Calculated properties

Ga2O3 in the amorphous state, Ga atom (neighbours O at 1.86, 1.86 and 1.87 Å; H at 1.56 Å; nearest metal Ga at 2.96 Å; 1.56 Å from the defect) at an O vacancy holding one H (charge +1; as H on metal; the missing O was bonded to 3 Ga; nearest metals Ga at 1.9 Å, Ga at 2.2 Å, Ga at 2.2 Å, Ga at 3.2 Å and Ga at 3.4 Å) by r2SCAN ΔSCF (remark: not checked against measurements; a learned potential made the glass; without the cell's charged background, about 0.2 eV higher per unit of positive charge) → Ga 2p core-level binding energy shift relative to the Ga average in the defect-free film 0.10 eV
non-crystalline Ga-Zn oxide of metal composition Ga:Zn = 1:2, Ga atom (neighbours O at 1.83, 1.87, 1.89 and 1.93 Å; nearest metal Zn at 2.76 Å), defect-free, quenched sample 7 by HSE06 ΔSCF on r2SCAN geometries (remark: not checked against measurements; a learned potential made the glass) → Ga 2p core-level binding energy shift relative to the Ga average in the defect-free film 0.41 eV
amorphous In-Ga-Zn oxide (In:Ga:Zn = 3:1:1), Ga atom (neighbours O at 1.80, 1.82, 1.82 and 1.92 Å; nearest metal In at 2.95 Å), defect-free, quenched sample 7 by HSE06 ΔSCF on r2SCAN geometries (remark: not checked against measurements; a learned potential made the glass) → Ga 2p core-level binding energy shift relative to the Ga average in the defect-free film 0.22 eV
MgO, (Al(Mg)–Ga(Mg)) defect complex, charge 0, atom: Ga with 6 O at 2.28 to 2.34 Å and 5 Mg at 2.93 to 2.95 Å, part of the defect by PBEsol ΔSCF on r2SCAN geometries (remark: such values missed their lab check, which had only other elements) → ΔE_B(Ga 2p) relative to Ga_Mg (q = +1) -2.16 eV
amorphous In-Ga-Zn oxide (In:Ga:Zn = 1:2:1), nearest metal to an H on metal at an O vacancy holding two H (charge 0) by LAK ΔSCF on r2SCAN geometries (remark: not checked against measurements; a learned potential made the glass; some sites include a lasting rearrangement of the glass) → ΔE_B(Ga 2p) relative to the Ga average in the defect-free film (mean of 9 sites where the atom is Ga) -0.08 eV, ΔE_B(Ga 2p) relative to the Ga average in the defect-free film (minimum of 9 Ga sites) -0.39 eV, E_b(Ga 2p, highest of 9 Ga sites) − E_b(Ga 2p, defect-free film mean) 0.22 eV, 1-standard-deviation spread of the Ga 2p XPS chemical shift over the 9 sites at which that atom is gallium 0.22 eV, Ga 2p core-level binding energy shift relative to the Ga average in the defect-free film, averaged over the 5 sites bonded to 3 O and 1 H -0.04 eV, Ga 2p core-level binding energy shift relative to the Ga average in the defect-free film, averaged over the 4 sites bonded to 4 O and 1 H -0.13 eV
Al2O3 on GaN(0001), Ga atom (bonded to 1 H at 1.82 Å and 4 N at 1.98 to 2.06 Å; bonded to the added H; 3.4 Å into the GaN from the interface at the Ga face (0001) of GaN) at interstitial H (charge -1; 2.7 Å into the GaN from the interface at the Ga face (0001) of GaN) in a stack by HSE06 ΔSCF (remark: atoms' shifts narrowly missed their lab check; one small model of the interface; the glass has partly ordered) → change in the same atom's Ga 2p binding energy on introducing the defect -0.72 eV
non-crystalline Ga-Zn oxide of metal composition Ga:Zn = 2:1, Ga atom (neighbours O at 1.83, 1.83, 1.85 and 1.88 Å; nearest metal Ga at 2.88 Å; 1.93 Å from the defect) at an O vacancy (charge +2; the missing O was bonded to 2 Ga and 1 Zn; nearest metals Ga at 1.9 Å, Ga at 2.2 Å, Zn at 2.5 Å, Ga at 3.4 Å and Ga at 3.5 Å) by r2SCAN ΔSCF (remark: not checked against measurements; a learned potential made the glass; without the cell's charged background, about 0.2 eV higher per unit of positive charge) → Ga 2p core-level binding energy shift relative to the Ga average in the defect-free film 0.60 eV
non-crystalline In-Ga oxide of metal composition In:Ga = 1:1, Ga atom (with a share of the trapped electrons; neighbours O at 1.90, 1.93 and 1.93 Å; nearest metal Ga at 2.66 Å; 1.64 Å from the defect) at an O vacancy (charge 0; the missing O was bonded to 3 Ga; nearest metals Ga at 1.5 Å, Ga at 1.6 Å, Ga at 2.4 Å, In at 3.4 Å and Ga at 3.4 Å) by r2SCAN ΔSCF (remark: not checked against measurements; a learned potential made the glass) → Ga 2p core-level binding energy shift relative to the Ga average in the defect-free film -0.34 eV
GaP, (Zn(Ga)–V(P)) defect complex, charge 0, atom: Ga with 3 P at 2.39 to 2.47 Å and 1 Ga at 3.07 Å, 2.0 Å from the defect by r2SCAN ΔSCF (remark: such values missed their lab check, which had only other elements; one k-point can split like atoms by about 0.3 eV) → Ga 2p binding energy shift with respect to the pristine bulk -0.18 eV, initial-state contribution to the Ga 2p core-level shift relative to the perfect crystal -0.01 eV, core-hole screening component of the gallium 2p XPS chemical shift vs. the defect-free crystal -0.17 eV
a-Al2O3/β-Ga2O3(-201), Ga atom (bonded to 1 H at 1.75 Å and 3 O at 1.79 to 1.83 Å; bonded to the added H; 0.5 Å into the β-Ga2O3 from the interface) at an O vacancy with added 2 H (charge +2; 2.4 Å into the β-Ga2O3 from the interface) in a stack by HSE06 ΔSCF (remark: atoms' shifts narrowly missed their lab check; one small model of the interface; the glass has partly ordered) → Ga 2p core-level shift relative to the mean line in defect-free β-Ga2O3 0.84 eV
SiO2 on polar GaN surfaces, Ga atom (bonded to 2 N at 1.87 to 1.91 Å, 1 O at 1.93 Å and 1 F at 2.08 Å; bonded to the added F; 0.7 Å into the GaN from the interface at the Ga face (0001) of GaN) at an N vacancy with added F (charge +2; 1.4 Å into the GaN from the interface at the Ga face (0001) of GaN) in a stack by PBEsol ΔSCF on HSE06 geometries (remark: atoms' shifts narrowly missed their lab check; one small model of the interface; a final state kept from drawing electrons into an empty level) → Ga 2p core-level shift (CLS) from the mean binding energy inside the GaN in the absence of the defect 2.01 eV, initial-state contribution to the Ga 2p core-level shift relative to the mean line position inside defect-free GaN 1.71 eV, final-state contribution to the Ga 2p binding-energy shift relative to the mean line inside defect-free GaN 0.30 eV
amorphous In-Ga-Zn oxide (In:Ga:Zn = 4:2:3), Ga atom (neighbours O at 1.81, 1.84 and 1.90 Å; H at 1.59 Å; nearest metal Zn at 2.95 Å; 1.59 Å from the defect) at an O vacancy holding one H (charge -1; as H on metal; the missing O was bonded to 2 In and 1 Ga; nearest metals In at 1.8 Å, In at 1.8 Å, Ga at 2.1 Å, In at 3.1 Å and Ga at 3.2 Å) by LAK ΔSCF on r2SCAN geometries (remark: not checked against measurements; a learned potential made the glass; it may ionize in a larger cell; metals trap two of the electrons, and in HSE06 such forms are almost never as stable as charge +1; without the cell's charged background, about 0.2 eV higher per unit of positive charge) → Ga 2p core-level binding energy shift relative to the Ga average in the defect-free film 0.18 eV
non-crystalline In–Ga–Zn oxide with [In]:[Ga]:[Zn] = 2:3:1, Ga atom (with a share of the trapped electrons; neighbours O at 1.84, 1.88 and 1.88 Å; nearest metal In at 2.51 Å; 3.6 Å from the defect) at interstitial H (charge -1; as a hydroxyl; nearest metals Zn at 2.3 Å, Zn at 2.4 Å, In at 2.6 Å, Ga at 2.6 Å and Ga at 2.7 Å) by HSE06 ΔSCF on r2SCAN geometries (remark: not checked against measurements; a learned potential made the glass; metals trap two of the electrons, and in HSE06 such forms are almost never as stable as charge +1; includes a lasting rearrangement of the glass; without the cell's charged background, about 0.2 eV higher per unit of positive charge) → Ga 2p core-level binding energy shift relative to the Ga average in the defect-free film -0.75 eV
non-crystalline In-Ga oxide of metal composition In:Ga = 3:1, nearest metal to an H on metal at interstitial H (charge -1) by LAK ΔSCF on r2SCAN geometries (remark: not checked against measurements; a learned potential made the glass; without the cell's charged background, about 0.2 eV higher per unit of positive charge; some sites include a lasting rearrangement of the glass; most sites probably have a lower form) → ΔE_B(Ga 2p) relative to the Ga average in the defect-free film (mean of 8 sites where the atom is Ga) -0.32 eV, ΔE_B(Ga 2p) relative to the Ga average in the defect-free film (minimum of 8 Ga sites) -0.58 eV, E_b(Ga 2p, highest of 8 Ga sites) − E_b(Ga 2p, defect-free film mean) 0.04 eV, Ga 2p core-level binding energy shift relative to the Ga average in the defect-free film, averaged over the 4 sites bonded to 3 O and 1 H -0.18 eV, Ga 2p core-level binding energy shift relative to the Ga average in the defect-free film, averaged over the 4 sites bonded to 4 O and 1 H -0.45 eV
non-crystalline Ga-Zn oxide of metal composition Ga:Zn = 1:5, Ga atom (neighbours O at 1.86, 1.92 and 2.05 Å; H at 1.71 Å; nearest metal Ga at 2.58 Å; 1.43 Å from the defect) at an O vacancy holding one H (charge -1; as H on metal; the missing O was bonded to 2 Ga and 1 Zn; nearest metals Ga at 1.4 Å, Ga at 1.6 Å, Zn at 1.7 Å, Zn at 3.2 Å and Zn at 3.3 Å) by r2SCAN ΔSCF (remark: not checked against measurements; a learned potential made the glass; it may ionize in a larger cell; metals trap two of the electrons, and in HSE06 such forms are almost never as stable as charge +1; without the cell's charged background, about 0.2 eV higher per unit of positive charge) → Ga 2p core-level binding energy shift relative to the Ga average in the defect-free film -0.36 eV
Si3N4 on the polar faces of GaN, Ga atom (bonded to 3 N at 1.94 to 1.97 Å; 1.9 Å from the defect's centre; 4.0 Å into the GaN from the interface at the N face (000-1) of GaN) at an N vacancy (charge +1; 3.3 Å into the GaN from the interface at the N face (000-1) of GaN) in a stack by HSE06 ΔSCF (remark: atoms' shifts narrowly missed their lab check; one small model of the interface) → change in the same atom's Ga 2p binding energy on introducing the defect 0.38 eV
non-crystalline In-Ga oxide of metal composition In:Ga = 1:2, Ga atom (with a share of the trapped electrons; neighbours O at 1.91, 1.98, 2.08 and 2.10 Å; nearest metal In at 2.75 Å; 1.63 Å from the defect) at an O vacancy holding one H (charge -1; as H on metal; the missing O was bonded to 1 In and 2 Ga; nearest metals Ga at 1.6 Å, In at 1.7 Å, Ga at 2.1 Å, Ga at 3.2 Å and Ga at 3.8 Å) by LAK ΔSCF on r2SCAN geometries (remark: not checked against measurements; a learned potential made the glass; metals trap two of the electrons, and in HSE06 such forms are almost never as stable as charge +1; without the cell's charged background, about 0.2 eV higher per unit of positive charge) → Ga 2p core-level binding energy shift relative to the Ga average in the defect-free film -0.28 eV
CuAu-I ordered InGaAs2 [P-4m2], C on As's site next to Sn on In's site, In and Ga in alternate (001) planes (the real alloy is mostly random), charge 0, atom: Ga with 1 C at 2.07 Å and 3 As at 2.53 to 2.55 Å, 2.1 Å from the defect by PBEsol ΔSCF on r2SCAN geometries (remark: such values missed their lab check, which had only other elements; one k-point can split like atoms by about 0.3 eV) → Ga 2p binding energy shift with respect to the pristine bulk -0.05 eV
amorphous In-Ga oxide (In:Ga = 1:5), Ga atom (neighbours O at 1.84, 1.87 and 1.87 Å; H at 1.62 Å; nearest metal Ga at 2.78 Å; 1.62 Å from the defect) at an O vacancy holding one H (charge +1; as H on metal; the missing O was bonded to 1 In and 2 Ga; nearest metals Ga at 1.9 Å, Ga at 2.1 Å, In at 2.2 Å, Ga at 3.6 Å and Ga at 3.6 Å) by r2SCAN ΔSCF (remark: not checked against measurements; a learned potential made the glass; without the cell's charged background, about 0.2 eV higher per unit of positive charge) → Ga 2p core-level binding energy shift relative to the Ga average in the defect-free film 0.07 eV
GaSb, Sb(Ga) defect, charge +2, atom: Ga with 4 Sb at 2.64 to 2.68 Å, 4.4 Å from the defect by r2SCAN ΔSCF (remark: such values missed their lab check, which had only other elements; one k-point can split like atoms by about 0.3 eV) → Ga 2p binding energy shift with respect to the pristine bulk 0.42 eV, initial-state contribution to the Ga 2p core-level shift relative to the perfect crystal 0.43 eV, core-hole screening component of the gallium 2p XPS chemical shift vs. the defect-free crystal -0.01 eV
amorphous Ga-Zn oxide (Ga:Zn = 5:1), metal atom (of those within 4 Å) whose 1s level changes most at interstitial H (charge +1) by r2SCAN ΔSCF (remark: not checked against measurements; a learned potential made the glass; without the cell's charged background, about 0.2 eV higher per unit of positive charge; some sites include a lasting rearrangement of the glass) → ΔE_B(Ga 2p) relative to the Ga average in the defect-free film (mean of 22 sites where the atom is Ga) 0.31 eV, ΔE_B(Ga 2p) relative to the Ga average in the defect-free film (minimum of 22 Ga sites) -0.23 eV, E_b(Ga 2p, highest of 22 Ga sites) − E_b(Ga 2p, defect-free film mean) 0.69 eV, average Ga 2p binding energy shift of the 16 Ga atoms coordinated by 4 O, with respect to the Ga average in the defect-free film 0.37 eV, average Ga 2p binding energy shift of the 5 Ga atoms coordinated by 5 O, with respect to the Ga average in the defect-free film 0.18 eV, ΔE_B(Zn 2p) relative to the Zn average in the defect-free film (mean of 11 sites where the atom is Zn) 0.23 eV
amorphous SiO2 on an amorphous InGaZnO4 substrate, Ga atom (bonded to 4 O at 1.80 to 1.88 Å; bonded to the added O; 2.9 Å into the amorphous InGaZnO4 from the interface) at interstitial O (charge 0; 1.7 Å into the amorphous InGaZnO4 from the interface) in a stack by PBEsol ΔSCF on HSE06 geometries (remark: atoms' shifts narrowly missed their lab check; one small model of the interface) → change in the same atom's Ga 2p binding energy on introducing the defect -0.05 eV, ΔE_B^initial(Ga 2p) vs. the same atom without the defect -0.06 eV, screening part of the defect-induced Ga 2p core-level shift (same atom, with vs. without the defect) 0.01 eV
amorphous InGaZnO4 (cooled at 3 K/ps), Ga atom (neighbours O at 1.78, 1.83, 1.85 and 1.95 Å; nearest metal Ga at 3.00 Å; 3.45 Å from the defect) at interstitial H (charge +1; as a hydroxyl; nearest metals In at 2.6 Å, In at 2.6 Å, In at 2.6 Å, Zn at 2.7 Å and Zn at 3.0 Å) by LAK ΔSCF on r2SCAN geometries (remark: not checked against measurements; a learned potential made the glass; without the cell's charged background, about 0.2 eV higher per unit of positive charge) → Ga 2p core-level binding energy shift relative to the Ga average in the defect-free film 0.16 eV
Al2O3/Al0.25Ga0.75N(0001) stack, Ga atom (bonded to 1 O at 1.85 Å and 2 N at 1.89 Å; 2.3 Å from the defect's centre; 0.8 Å into the Al0.25Ga0.75N from the interface at the Ga face (0001) of Al0.25Ga0.75N) at an N vacancy with added F (charge +2; 1.4 Å into the Al0.25Ga0.75N from the interface at the Ga face (0001) of Al0.25Ga0.75N) in a stack by PBEsol ΔSCF on HSE06 geometries (remark: atoms' shifts narrowly missed their lab check; one small model of the interface; the glass has partly ordered) → change in the same atom's Ga 2p binding energy on introducing the defect 1.53 eV, ΔE_B^initial(Ga 2p) vs. the same atom without the defect 1.50 eV, screening part of the defect-induced Ga 2p core-level shift (same atom, with vs. without the defect) 0.03 eV
amorphous In-Ga-Zn oxide (In:Ga:Zn = 4:1:1), Ga atom (neighbours O at 1.80, 1.83, 1.84 and 1.96 Å; nearest metal In at 3.06 Å; 2.61 Å from the defect) at an O vacancy (charge +2; the missing O was bonded to 2 In and 1 Ga; nearest metals In at 2.5 Å, Ga at 2.6 Å, In at 2.6 Å, In at 3.2 Å and In at 3.5 Å) by r2SCAN ΔSCF (remark: not checked against measurements; a learned potential made the glass; without the cell's charged background, about 0.2 eV higher per unit of positive charge) → Ga 2p core-level binding energy shift relative to the Ga average in the defect-free film 0.36 eV
amorphous Al2O3 on an amorphous InGaZnO4 substrate, Ga atom (bonded to 3 O at 1.80 to 1.82 Å and 1 S at 2.25 Å; bonded to the added S; 1.0 Å into the amorphous InGaZnO4 from the interface) at an O vacancy with added S (charge 0; 1.6 Å into the amorphous InGaZnO4 from the interface) in a stack by r2SCAN ΔSCF on HSE06 geometries (remark: atoms' shifts narrowly missed their lab check; one small model of the interface) → Ga 2p core-level shift with respect to the mean binding energy in the interior of a-InGaZnO4 without the defect -0.33 eV
GaAs, (S(As)–Si(Ga)) defect complex, charge 0, atom: Ga with 1 S at 2.35 Å and 3 As at 2.43 to 2.45 Å, 2.3 Å from the defect by PBEsol ΔSCF on r2SCAN geometries (remark: such values missed their lab check, which had only other elements; one k-point can split like atoms by about 0.3 eV) → Ga 2p binding energy shift with respect to the pristine bulk 0.20 eV
non-crystalline Ga-Zn oxide of metal composition Ga:Zn = 1:1, Ga atom (neighbours O at 1.83, 1.87, 1.88 and 2.03 Å; nearest metal Zn at 2.89 Å; 2.4 Å from the defect) at interstitial H (charge +1; as a hydroxyl; nearest metals Ga at 2.4 Å, Ga at 2.4 Å, Zn at 2.5 Å, Zn at 2.6 Å and Zn at 2.9 Å) by HSE06 ΔSCF on r2SCAN geometries (remark: not checked against measurements; a learned potential made the glass; without the cell's charged background, about 0.2 eV higher per unit of positive charge) → Ga 2p core-level binding energy shift relative to the Ga average in the defect-free film 0.66 eV
non-crystalline In–Ga–Zn oxide with [In]:[Ga]:[Zn] = 3:2:1, Ga atom (with a share of the trapped electrons; neighbours O at 1.88, 1.91 and 1.98 Å; nearest metal In at 2.63 Å; 1.59 Å from the defect) at an O vacancy holding one H (charge -1; as H on metal; the missing O was bonded to 2 In, 1 Ga and 1 Zn; nearest metals Ga at 1.6 Å, In at 2.1 Å, In at 2.2 Å, Zn at 2.9 Å and Zn at 3.0 Å) by LAK ΔSCF on r2SCAN geometries (remark: not checked against measurements; a learned potential made the glass; it may ionize in a larger cell; metals trap two of the electrons, and in HSE06 such forms are almost never as stable as charge +1; without the cell's charged background, about 0.2 eV higher per unit of positive charge) → Ga 2p core-level binding energy shift relative to the Ga average in the defect-free film -0.78 eV
amorphous In-Ga oxide (In:Ga = 2:1), Ga atom (neighbours O at 1.83, 1.90 and 1.92 Å; H at 1.59 Å; nearest metal In at 3.18 Å; 1.59 Å from the defect) at an O vacancy holding two H (charge +2; as one H on metal and a hydroxyl; the missing O was bonded to 1 In and 2 Ga; nearest metals Ga at 2.0 Å, Ga at 2.1 Å, In at 2.4 Å, In at 3.0 Å and Ga at 3.7 Å) by HSE06 ΔSCF on r2SCAN geometries (remark: not checked against measurements; a learned potential made the glass; without the cell's charged background, about 0.2 eV higher per unit of positive charge) → Ga 2p core-level binding energy shift relative to the Ga average in the defect-free film 0.21 eV
amorphous HfO2 on an amorphous InGa3Zn2O8 substrate, Ga atom (bonded to 2 O at 1.83 to 1.85 Å and 2 N at 1.87 to 1.99 Å; bonded to the added N; 1.0 Å into the amorphous InGa3Zn2O8 from the interface) at an O vacancy with 2 N in place of 2 O beside it (charge 0; 0.2 Å into the amorphous InGa3Zn2O8 from the interface) in a stack by PBEsol ΔSCF on HSE06 geometries (remark: atoms' shifts narrowly missed their lab check; one small model of the interface; includes a wider rearrangement of the stack; atoms move off their sites) → change in the same atom's Ga 2p binding energy on introducing the defect -0.36 eV, ΔE_B^initial(Ga 2p) vs. the same atom without the defect 0.04 eV, screening part of the defect-induced Ga 2p core-level shift (same atom, with vs. without the defect) -0.40 eV
amorphous Al2O3 on amorphous InGa3Zn2O8, Ga atom (bonded to 3 O at 2.00 to 2.21 Å; 1.8 Å from the defect's centre; 0.9 Å into the amorphous Al2O3 from the interface) at an O vacancy (charge 0; 1.9 Å into the amorphous Al2O3 from the interface) in a stack by r2SCAN ΔSCF on HSE06 geometries (remark: atoms' shifts narrowly missed their lab check; one small model of the interface) → change in the same atom's Ga 2p binding energy on introducing the defect -0.86 eV